First-principles data

Within ωB97X-D3(BJ), gaseous Zr(SiCl3)Cl3⁺ (doublet, rearranged, cation of: trichloro(trichlorosilyl)zirconium) is found to have a r(Zr-Si) of 2.724 angstrom and a minimum internuclear distance r_min(Zr–Cl) of 2.285 angstrom. Within transition-state theory on optB88-vdW//r²SCAN+rVV10, the reaction O-[C4H12NSi]* + Ru(acac)3 → O-Ru(acac)2* + [C4H12NSi]acac (Ru(acac)3 = tris(acetylacetonato)ruthenium) at a full inhibitor layer of bis(dimethylamino)dimethylsilane (bound by SiMe2(NMe2)2 + H* → SiC4H12N* + C2H7N; 2.1 per nm²), less one molecule per cell, on amorphous SiO2 surface with an OH density of 4.1 nm⁻² (1.45 nm² cell, gas at 10 Pa) (remark: not checked against measurements; one patch of a glass that a learned potential made; the reference layer relaxed to a lower form; the slab has a lower form; with estimated vibrations) is found to have a log10(r_net / s⁻¹) per site at 150 °C, competing reactions neglected of -32.3, a log10(r_net / s⁻¹) per site at 250 °C, competing reactions neglected of -24.3 and a log10(r_net / s⁻¹) per site at 350 °C, competing reactions neglected of -20.9. Within RPBE//rev-vdW-DF2, *BHF2 → *BHF + *F over Ir(211) (remark: only an estimate, as no saddle converged) is found to have a transition-state energy relative to the gas-phase reactant of 0.60 eV. the reaction Pt(cod)* → Pt* + cod* on Si-terminated PtSi(011) (axes b < a < c) (cod: 1,5-cyclooctadiene) was studied in RPBE//rev-vdW-DF2 (remark: the saddle has no imaginary mode on a rigid slab), where its ETS − EIS, with the adsorbed reactant as initial state equals 2.33 eV. Co vacancy migration in cobalt disilicide (CoSi2) (Fm-3m, cubic) (self-diffusion, rich limits set by the pure elements or spontaneous vacancies, ignoring other compounds) was studied in PBEsol on r²SCAN geometries (remark: the same calculation in r2SCAN missed its lab check; diffusion in real samples may be far faster), where its activation energy of diffusion with equilibrium vacancies, Co-rich equals 4.82 eV and its activation energy of diffusion with equilibrium vacancies, Si-rich equals 3.08 eV. Within CCSD(T)//ωB97X-D3(BJ), the gas-phase dissociative electron attachment e⁻ + MoMe(CO) → MoMe⁻ + CO (remark: not checked against measurements) is found to have a 0 K thermochemical limit for the reaction of 0.29 eV. the gas-phase dissociative ionization e⁻ + Et2S2 → CH3CHSSCH2CH3⁺ + H + 2 e⁻ (parent molecule: diethyl disulfide) was studied in r²SCAN-D4//ωB97X-D3(BJ) (remark: not checked against measurements), where its 0 K thermochemical limit for the reaction equals 10.19 eV. an isolated slab with 5 metal-atom layers built from bulk P21/c ZrO2 in the (-111) orientation (with 3 HCl taken up on each face per 44 Å² cell) was studied in LDA on r²SCAN+rVV10 geometries (remark: not checked against measurements), where its specific surface energy (mean of both faces, relative to the crystal and free HCl at 0 K) equals -0.6 J m⁻², its relative energy (references: bulk monoclinic P21/c and free HCl, 0 K) equals -154.2 meV per cation and its integral adsorption energy per HCl, starting from the uncovered film (negative for exothermic uptake) equals -1.709 eV. Within LAK on r²SCAN geometries, an O atom (bonded to 3 Ga; 3.96 Å from the defect) at interstitial H (charge -1; as H on metal; nearest metals Ga at 1.5 Å, Ga at 3.2 Å and In at 4.0 Å) in underdense amorphous InGaZnO4 of density 4.75 g/cm³ (remark: such values missed their lab check; a learned potential made the glass; usually not the lowest form at this charge) is found to have a ¹⁷O quadrupolar coupling constant C_Q of 4.87 MHz. Cl on O's site in amorphous In-Zn oxide (In:Zn = 2:1) (at an O site originally bonded to In at 2.10 Å, In at 2.18 Å, In at 2.26 Å, In at 2.26 Å) was studied in HISS (remark: a learned potential made the glass; not checked against measurements; one site in one model), where its energy of the oxygen vacancy filling reaction with half a molecule of Cl2 (defect charge 0 unfilled and +1 filled, Fermi level at the conduction band minimum, negative if favoured) equals -2.39 eV and its energy of the oxygen vacancy filling reaction with half a molecule of Cl2 (defect charge +2 unfilled and +1 filled, Fermi level at the conduction band minimum, negative if favoured) equals -2.33 eV. Within DD-PBE0 on r²SCAN geometries, an extra Cu atom in amorphous CaMgSi2O6 (charge 0, mean over cells) (remark: not checked against measurements; a learned potential made the glass) is found to have a migration barrier over 10 Å from the lowest-energy site of 1.45 eV. Within DD-PBE0, interstitial O in amorphous In-Ga-Zn oxide (In:Ga:Zn = 1:2:1) (at a site where it rests at charge 0 as a peroxide ion, with O bonded to In at 2.11 Å, Zn at 2.11 Å, and O bonded to Ga at 1.85 Å, In at 2.32 Å) (remark: a learned potential made the glass; not checked against measurements, and a related check on crystals missed; a single hole may be bound too weakly; one site in one model) is found to have a U_eff of -0.63 eV. Within r²SCAN with HSE06 band edges, Cr on Li's site in ferroelectric LiNbO3 (R3c) (remark: less sure for a partly filled d or f shell; a charge may not be stable; the host's gap is unsure; this method missed its lab check) is found to have a (4+/3+) thermodynamic transition level above the valence band edge of 1.45 eV and a (4+/3+) thermodynamic transition level below the conduction band edge of 3.58 eV. A surface Al atom (bonded to 6 Al, and to F of the adsorbate; 0.4 Å above the adsorbate-free surface's top heavy atom) beside adsorbed atomic F on clean Al(111) (coverage 0.91 per nm²) was studied in PBEsol ΔSCF on r²SCAN+rVV10 geometries (remark: its lab check passed, but had no case like this), where its Al 2p3/2 XPS peak position on a Fermi-referenced binding-energy scale calibrated with one measured line equals 72.94 eV and its Al 2p3/2 chemical shift referenced to the substrate's own Al 2p3/2 line equals 0.30 eV. Within rev-vdW-DF2, PF2 adsorbed on Ni/Si-terminated NiSi(111) is found to have a shortest P-Si distance (adsorbate P, surface Si) of 2.29 angstrom and a length of the F–P bond in the adsorbed state of 1.60 angstrom. Within rev-vdW-DF2, CH3I(ads) → CH3(ads) + I(ads) on TiSi(210) (Si termination, b < c < a setting) (remark: this method missed its lab check) is found to have an ETS − EIS, with the adsorbed reactant as initial state of 0.72 eV and a transition-state energy relative to the gas-phase reactant of -0.21 eV. LiRh2Si2 (P4/mbm) (r2SCAN structure) was studied in LAK + Boltzmann transport with a constant relaxation time (remark: the same calculation in r2SCAN missed its lab check on Hall coefficients for a constant mean free path; the mean Hall coefficient's sign depends on the scattering that is assumed), where its ordinary low-field Hall coefficient RH for B ∥ a at 295 K (negative for electrons) equals 0.695 ×10⁻¹⁰ m³/C, its ordinary Hall coefficient R0 in the low-field limit (T = 295 K, H ∥ c, negative for electrons) equals -6.72 ×10⁻¹⁰ m³/C and its direction-averaged initial slope dρ_H/dB of the ordinary Hall resistivity at 295 K (negative if electron-like) equals -1.78 ×10⁻¹⁰ m³/C. gaseous SnH2(OSiMe3) (name: dihydrido(trimethylsiloxo)tin) was studied in ωB97M-V//ωB97X-D3(BJ) (remark: not checked against measurements), where its adiabatic IE with rearrangement upon ionization equals 6.36 eV. Within ωB97M-V/SMD//B3LYP-D4, the splitting of the silicon model compound SiH2(OH)-SiH2OH at the Si-Si bond by the OH⁻ anion in water (3 further explicit waters, etchant at 1 mol/L, associative path) (remark: this method missed its lab check) is found to have a free energy of activation ΔG_act (25 °C, max. rise from reactants or any prior minimum) of 42.8 kJ/mol, a log10 k (Eyring, per bond, k in s⁻¹, 25 °C, 1 M etchant) of 5.3 and a log_10 of the per-bond second-order Eyring rate constant (M⁻¹ s⁻¹) at 25 °C in the dilute limit of 8.3. tetragonal (P42/nmc) ZrO2 with Sc on 6.25% of the cation sites and compensating vacancies on 1.56% of the O sites (clamped to the polar phase's (111) plane at -1% biaxial strain, in its own lowest orientation, one quasi-random Zr30Sc2O63 cell) was studied in r²SCAN+rVV10, where its Born effective charge Z* of Sc (average) equals 3.99 e, its Born effective charge Z* of Zr (average) equals 5.42 e and its Born effective charge Z* of O (average) equals -2.71 e. an isolated pair of neutral V and Ag atoms (lowest electronic state found, head-on collision, by centre-of-mass energy) was studied in scalar-relativistic CCSD(T) (remark: not checked against measurements; less sure, as one determinant describes the pair poorly), where its distance of closest approach r0 at E = 1 eV equals 1.953 angstrom and its distance of closest approach r0 at E = 3 eV equals 1.814 angstrom. Within r²SCAN on r²SCAN+rVV10 geometries, reacted Sn(NMe2)4 (split into C6H18N3Sn (on Ru) and C2H6N (on Ru)) on Ru(0001), with a quarter layer of O in hcp hollows (2×2) (coverage 0.99 per nm²) (remark: other products may be lower) is found to have an electron work function (EWF) with adsorbate of 3.86 eV. Within B3LYP-D4/C-PCM, the first intermediate in the aqueous oxidation of the Si-Si bond of SiF-Si at a corner of a ten-atom cage cut from silicon and capped with H, as on a (111) face (a cluster model of silicon) by HO2⁻ (3 further explicit waters, etchant at 1 mol/L, multistep oxidation; at this point: adduct) is found to have a length of the Si–Si bond to the leaving group of 2.360 angstrom, a silicon–oxygen distance in the new bond of 1.718 angstrom and a new bond–leaving group bond angle of 120 degrees. gaseous B2H6 (name: diborane) was studied in PBE0-D3(BJ)//ωB97X-D3(BJ) (remark: not checked against measurements; the ion is at best metastable), where its adiabatic electron affinity (anion optimises to a rearranged structure) equals -0.12 eV and its VDE (rearranged anion) equals 3.01 eV.